- Mg/Hf co-substituted wurtzite GaN with cation-site fractions of 16.7% Mg and 16.7% Hf, -2% biaxially strained (0001) film, disorder represented by a single Ga32Mg8Hf8N48 SQS, concerted polarization flip through the flat-layered hexagonal structure: r²SCAN+rVV10 cell volume per cation at the saddle point 22.82 Å3, c/a (TS) 1.589, calculated band gap (at the transition state) 1.95 eV
- non-polar orthorhombic (Pbcn) Hf0.5Zr0.5O2 with Se on 1.56% of the anion sites, 0 GPa, Hf16Zr16O63Se quasirandom supercell, single configuration: r²SCAN+rVV10 crystal volume per cation-sublattice site 36.90 Å3
- polar orthorhombic (Pca21) Hf0.5Zr0.5O2 with La on 3.12% of the cation sites and H on 1.56% of the anion sites, σ = 0, one Zr16Hf15LaO63H SQS supercell, coherent polarization reversal with polar/spacer layer exchange: r²SCAN+rVV10 (remark: another path to the same state is lower) cell volume per cation at the saddle point 36.03 Å3, calculated band gap (at the transition state) 4.84 eV
- AlN with 33.3% cation-site Y doping in the layered-hexagonal (h-BN-type) phase, layers held planar, pinned to the wurtzite polymorph's (0001) surface mesh, biaxial in-plane strain of 0%, cation disorder from a single Al32Y16N48 SQS: r²SCAN+rVV10 crystal volume per cation-sublattice site 23.81 Å3, c/a 1.468, average in-plane stress (positive = tensile, negative = compressive) -17.8 GPa
- yttrium and vanadium co-doped ZrO2, antipolar orthorhombic phase (Pbca), at 3.12% and 3.12% of cation sites, respectively, 0 GPa, Zr30YVO64 quasirandom supercell, single configuration: r²SCAN+rVV10 crystal volume per cation-sublattice site 33.60 Å3
- wurtzite GaN with Zn on 16.7% of the cation sites and Ge on 16.7% of the cation sites, stress-free, one quasi-random Ga32Zn8Ge8N48 cell, lowest unconstrained path found for polarization reversal in 48 formula units: r²SCAN+rVV10 cell volume per cation at the saddle point 23.18 Å3, c/a (TS) 1.649, calculated band gap (at the transition state) 1.17 eV
- polar Pca2₁ HfO2 containing Y on 6.25% of cation sites together with compensating O-site vacancies on 1.56% of O sites, (001) thin film, 0% epitaxial strain, one Hf30Y2O63 SQS supercell, lowest unconstrained path found for ferroelectric switching of 32 f.u.: r²SCAN+rVV10 cell volume per cation at the saddle point 33.58 Å3, calculated band gap (at the transition state) 4.15 eV
- GaN:Mg,Ge (12.5 and 12.5 cat%, respectively), layered hexagonal structure with the layers fixed flat, 0 GPa, Ga36Mg6Ge6N48 quasirandom supercell, single configuration: r²SCAN+rVV10 crystal volume per cation-sublattice site 22.13 Å3, c/a 1.381
- Li/V co-substituted wurtzite AlN with cation-site fractions of 8.33% Li and 8.33% V, zero external stress, single Al40Li4V4N48 SQS cell, lowest-lying free (unconstrained) switching path found, 48-f.u. cell: r²SCAN+rVV10 (remark: an electronic state is unsure) cell volume per cation at the saddle point 21.33 Å3, c/a (TS) 1.584
- polar orthorhombic (Pca21) Hf0.5Zr0.5O2 with Sr on 3.12% of the cation sites and W on 3.12% of the cation sites, stress-free, one quasi-random Hf15Zr15SrWO64 cell, uniform polarization reversal with the polar and spacer layers swapping roles: r²SCAN+rVV10 cell volume per cation at the saddle point 33.98 Å3, calculated band gap (at the transition state) 3.18 eV
- zincblende Al0.75Sc0.25N with 2.08% of the anion sites occupied by As, 0 GPa, Al36Sc12N47As quasirandom supercell, single configuration: r²SCAN+rVV10 crystal volume per cation-sublattice site 23.00 Å3
- cubic rocksalt (B1) AlN with strontium and titanium substituting 12.5% and 12.5% of the cations, respectively, 0 GPa, Al36Sr6Ti6N48 quasirandom supercell, single configuration: r²SCAN+rVV10 crystal volume per cation-sublattice site 20.11 Å3
- polar orthorhombic (Pca21) ZrO2 with Sc on 12.5% of the cation sites and compensating vacancies on 3.12% of the O sites, (001) film at +2% biaxial strain, one quasi-random Zr28Sc4O62 cell, lowest unconstrained path found for polarization reversal in 32 formula units: r²SCAN+rVV10 (remark: the polar phase is strongly distorted) cell volume per cation at the saddle point 34.77 Å3, calculated band gap (at the transition state) 4.27 eV
- antipolar orthorhombic (Pbca) Hf0.5Zr0.5O2 with Eu on 12.5% of the cation sites and compensating vacancies on 3.12% of the O sites, stress-free, one quasi-random Hf14Zr14Eu4O62 cell: r²SCAN+rVV10 crystal volume per cation-sublattice site 34.37 Å3
- layered hexagonal (held flat) AlN with Si on 4.17% of the cation sites and C on 4.17% of the anion sites, stress-free, one quasi-random Al46Si2C2N46 cell: r²SCAN+rVV10 crystal volume per cation-sublattice site 19.40 Å3, c/a 1.265
- antipolar orthorhombic (Pbca) Hf0.5Zr0.5O2 with Ba on 6.25% of the cation sites and Nb on 12.5% of the cation sites, stress-free, one quasi-random Hf13Zr13Nb4Ba2O64 cell: r²SCAN+rVV10 crystal volume per cation-sublattice site 33.91 Å3